Ni4Co5Mn (Pmmm)
functional: SevenNet-0 (machine-learned potential)
bulk modulus: 122 GPa

GaKPH (P3m1)
functional: HISS
bulk modulus: 42 GPa

PtCoF6 (P-31c)
functional: PBEsol+U
bulk modulus: 56 GPa

Cu2Ni3Co (P3m1)
functional: DFT-PBEsol
bulk modulus: 209 GPa

AlZn5Ag4 (P4/mmm)
functional: DFT-PBEsol
bulk modulus: 106 GPa

Rh4Co4Ru (Cm)
functional: MACE-MPA-0 (machine-learned potential)
bulk modulus: 235 GPa

ordered K0.2Na0.8I (Immm)
functional: DFT-PBEsol
bulk modulus: 16 GPa

HfPtZn (P-62m)
functional: DFT-PBEsol
bulk modulus: 170 GPa

Zr2ScN3 (P-3m1)
functional: DFT-PBEsol
bulk modulus: 249 GPa

Pt5Rh4 (I4/mmm)
functional: PET-OMAD-S (machine-learned potential)
bulk modulus: 271 GPa

PtRh2Ir (R-3m)
functional: PET-OMat-S (machine-learned potential)
bulk modulus: 262 GPa

BiCuSr (P-6m2)
functional: DFT-PBEsol
bulk modulus: 47 GPa

Al2Zn3Se6 (R3)
functional: DFT-PBEsol
bulk modulus: 45 GPa

gadolinium scandate (P21/m)
functional: DFT-r2SCAN
bulk modulus: 87 GPa

Y2Mg6Ca (P6/mmm)
functional: DFT-PBEsol
bulk modulus: 36 GPa

ScZr2Al (P4/mmm)
functional: DFT-HSE06
bulk modulus: 90 GPa

ZnIrBa2N (P4/mmm)
functional: DFT-PBEsol
bulk modulus: 66 GPa

Y4Zr4Bi3Sb (Amm2)
functional: PET-OMat-S (machine-learned potential)
bulk modulus: 75 GPa

Nb4InB2P (P-6m2)
functional: PET-OMAD-S (machine-learned potential)
bulk modulus: 157 GPa

MgPtO3 (R3c)
functional: MACE-MPA-0 (machine-learned potential)
bulk modulus: 176 GPa

Ga4B2As5Sb (P3m1)
functional: PET-OMat-S (machine-learned potential)
bulk modulus: 66 GPa

Ag4W4Zr3Hf (I4mm)
functional: PET-OMat-S (machine-learned potential)
bulk modulus: 137 GPa

CdBa2P2 (Ibam)
functional: PET-OMat-S (machine-learned potential)
bulk modulus: 40 GPa

HfCs2BrCl4I (I4mm)
functional: PET-OMat-S+D3(BJ) (machine-learned potential)
bulk modulus: 12 GPa